Computed values

Compound  Symmetry  Method  Result
Zr<sub>2</sub>ZnIn intermetallic  Pmmm  PET-OMAD-S (machine-learned potential)  polycrystalline shear modulus in the Voigt-Reuss-Hill approximation 42.77 GPa; Young's modulus E in the Hill approximation 112.3 GPa; Poisson's ratio ν<sub>H</sub> in the Hill approximation 0.312; isotropic aggregate V<sub>P</sub> 4.511 km s⁻¹; v<sub>t</sub> (polycrystal) 2.356 km s⁻¹; θ<sub>D</sub>^el 291.4 K
MgAl2Nb6C3  Cm  PET-OMAD-S (machine-learned potential)  polycrystalline shear modulus in the Voigt-Reuss-Hill approximation 91.85 GPa; Young's modulus E in the Hill approximation 228.1 GPa; max. Γ phonon freq. (computed cell) 669.8 cm-1; E<sub>mix</sub> (ref. MgNb<sub>2</sub>C and AlNb<sub>2</sub>C, both R3m) 5.422 meV per atom; Poisson's ratio ν<sub>H</sub> in the Hill approximation 0.241; isotropic aggregate V<sub>P</sub> 6.527 km s⁻¹
tin lead titanium oxide SnPbTi<sub>2</sub>O<sub>6</sub>  I4mm  MACE-MPA-0 (machine-learned potential)  polycrystalline shear modulus in the Voigt-Reuss-Hill approximation 38.29 GPa; Young's modulus E in the Hill approximation 96.85 GPa; max. Γ phonon freq. (computed cell) 816.5 cm-1; E<sub>mix</sub> (ref. PbTiO<sub>3</sub> and SnTiO<sub>3</sub>, both P4mm) -8.466 meV per atom; Poisson's ratio ν<sub>H</sub> in the Hill approximation 0.265; isotropic aggregate V<sub>P</sub> 4.495 km s⁻¹
Nb<sub>5</sub>WPtAl intermetallic  Pmm2  PET-OMat-S (machine-learned potential)  polycrystalline shear modulus in the Voigt-Reuss-Hill approximation 70.98 GPa; Young's modulus E in the Hill approximation 187.8 GPa; max. Γ phonon freq. (computed cell) 299.7 cm-1; E<sub>mix</sub> (ref. W<sub>6</sub>PtAl and Nb<sub>6</sub>PtAl, both Pm-3) 0.371 meV per atom; Poisson's ratio ν<sub>H</sub> in the Hill approximation 0.323; isotropic aggregate V<sub>P</sub> 5.101 km s⁻¹
ordered Zr<sub>0.5</sub>Ti<sub>0.5</sub>NbSi<sub>4</sub>  C222  PET-OMat-S (machine-learned potential)  polycrystalline shear modulus in the Voigt-Reuss-Hill approximation 114.7 GPa; Young's modulus E in the Hill approximation 274.5 GPa; max. Γ phonon freq. (computed cell) 405.3 cm-1; E<sub>mix</sub> (ref. TiNbSi<sub>4</sub> and ZrNbSi<sub>4</sub>, both F222) 2.121 meV per atom; Poisson's ratio ν<sub>H</sub> in the Hill approximation 0.197; isotropic aggregate V<sub>P</sub> 7.756 km s⁻¹
rubidium iridium oxide Rb<sub>4</sub>IrO<sub>4</sub>  C2/m  PBEsol  polycrystalline shear modulus in the Voigt-Reuss-Hill approximation 14.79 GPa; Young's modulus E in the Hill approximation 37.94 GPa; largest single-site spin moment (m<sub>max</sub>) 1.275 μB; Poisson's ratio ν<sub>H</sub> in the Hill approximation 0.283; isotropic aggregate V<sub>P</sub> 3.054 km s⁻¹; v<sub>t</sub> (polycrystal) 1.681 km s⁻¹
La<sub>3</sub>RhAl<sub>3</sub>Sn<sub>2</sub> intermetallic  P-62m  SevenNet-0 (machine-learned potential)  polycrystalline shear modulus in the Voigt-Reuss-Hill approximation 12.64 GPa; Young's modulus E in the Hill approximation 35.51 GPa; c<sub>11</sub> 64.84 GPa; c<sub>12</sub> 55.92 GPa; c<sub>13</sub> 55.32 GPa; c<sub>33</sub> 115.8 GPa
vanadium niobium oxide VNbO<sub>4</sub>  C2/m  PET-OMat-S (machine-learned potential)  polycrystalline shear modulus in the Voigt-Reuss-Hill approximation 54.42 GPa; Young's modulus E in the Hill approximation 146.1 GPa; Poisson's ratio ν<sub>H</sub> in the Hill approximation 0.342; isotropic aggregate V<sub>P</sub> 7.288 km s⁻¹; v<sub>t</sub> (polycrystal) 3.568 km s⁻¹; θ<sub>D</sub>^el 501.6 K
tantalum tungsten nitride TaW<sub>3</sub>N<sub>4</sub>  P-6m2  PET-OMat-S (machine-learned potential)  polycrystalline shear modulus in the Voigt-Reuss-Hill approximation 138.9 GPa; Young's modulus E in the Hill approximation 367.9 GPa; c<sub>11</sub> 589.2 GPa; c<sub>12</sub> 194.0 GPa; c<sub>13</sub> 259.0 GPa; c<sub>33</sub> 539.8 GPa
CaZr<sub>4</sub>Zn<sub>5</sub> intermetallic  P4/mmm  PET-OMAD-S (machine-learned potential)  polycrystalline shear modulus in the Voigt-Reuss-Hill approximation 32.83 GPa; Young's modulus E in the Hill approximation 87.61 GPa; c<sub>11</sub> 104.5 GPa; c<sub>12</sub> 79.40 GPa; c<sub>13</sub> 78.08 GPa; c<sub>33</sub> 113.3 GPa
ordered Al<sub>1.5</sub>Ga<sub>0.5</sub>Se<sub>3</sub>  Cm  PET-MAD-S 1.6 (machine-learned potential)  polycrystalline shear modulus in the Voigt-Reuss-Hill approximation 18.21 GPa; Young's modulus E in the Hill approximation 45.03 GPa; max. Γ phonon freq. (computed cell) 444.0 cm-1; E<sub>mix</sub> (ref. Ga<sub>2</sub>Se<sub>3</sub> and Al<sub>2</sub>Se<sub>3</sub>, both I41md) 0.585 meV per atom; Poisson's ratio ν<sub>H</sub> in the Hill approximation 0.237; isotropic aggregate V<sub>P</sub> 3.765 km s⁻¹
zirconium aluminum silicide Zr<sub>2</sub>AlSi<sub>2</sub>  Immm  PET-OMAD-S (machine-learned potential)  polycrystalline shear modulus in the Voigt-Reuss-Hill approximation 76.88 GPa; Young's modulus E in the Hill approximation 191.7 GPa; Poisson's ratio ν<sub>H</sub> in the Hill approximation 0.247; isotropic aggregate V<sub>P</sub> 6.614 km s⁻¹; v<sub>t</sub> (polycrystal) 3.835 km s⁻¹; θ<sub>D</sub>^el 494.0 K
ordered CoSn<sub>0.5</sub>Ge<sub>0.5</sub>  P2<sub>1</sub>/c  PET-OMat-S (machine-learned potential)  polycrystalline shear modulus in the Voigt-Reuss-Hill approximation 54.35 GPa; Young's modulus E in the Hill approximation 142.9 GPa; Poisson's ratio ν<sub>H</sub> in the Hill approximation 0.315; isotropic aggregate V<sub>P</sub> 4.847 km s⁻¹; v<sub>t</sub> (polycrystal) 2.521 km s⁻¹; θ<sub>D</sub>^el 340.5 K
CoPt<sub>2</sub>Cu<sub>4</sub> intermetallic  P1  MACE-MPA-0 (machine-learned potential)  polycrystalline shear modulus in the Voigt-Reuss-Hill approximation 57.20 GPa; Young's modulus E in the Hill approximation 153.8 GPa; max. Γ phonon freq. (computed cell) 207.8 cm-1; E<sub>mix</sub> (ref. Pt<sub>3</sub>Cu<sub>4</sub> and Co<sub>3</sub>Cu<sub>4</sub>, both R3) -16.98 meV per atom; Poisson's ratio ν<sub>H</sub> in the Hill approximation 0.344; isotropic aggregate V<sub>P</sub> 4.342 km s⁻¹
tetragonal RbSrCl3  P4/mbm, no. 127  PBEsol  polycrystalline shear modulus in the Voigt-Reuss-Hill approximation 9.50 GPa; Young's modulus E in the Hill approximation 25.10 GPa; c<sub>11</sub> 29.29 GPa; c<sub>12</sub> 21.69 GPa; c<sub>13</sub> 11.90 GPa; c<sub>33</sub> 64.90 GPa
CaLa<sub>2</sub>O<sub>4</sub>RhS<sub>2</sub>  P-1  SevenNet-0 (machine-learned potential)  polycrystalline shear modulus in the Voigt-Reuss-Hill approximation 35.59 GPa; Young's modulus E in the Hill approximation 92.75 GPa; max. Γ phonon freq. (computed cell) 486.1 cm-1; Poisson's ratio ν<sub>H</sub> in the Hill approximation 0.303; isotropic aggregate V<sub>P</sub> 4.881 km s⁻¹; v<sub>t</sub> (polycrystal) 2.594 km s⁻¹